Zr4Al (I4/m), (110) surface, 14.9 Å film; LDA; WF 2.88 eV
NbW2Mo (F-43m), (110) surface, 6.7 Å film; HSE06; WF 4.76 eV